We ran r²SCAN+rVV10//rev-vdW-DF2 on the surface reaction Mo(C₆H₆)₂(ads) → Mo(C₆H₆)(ads) + C₆H₆(ads) on NH-covered Mo(321) (10.8 NH per nm²) (1.67 nm² cell) (remark: the same calculation in rev-vdW-DF2 missed its lab check on clean surfaces' barriers; a lower path may have been missed) and found that its TS energy vs. gas-phase reactant is 0.42 eV.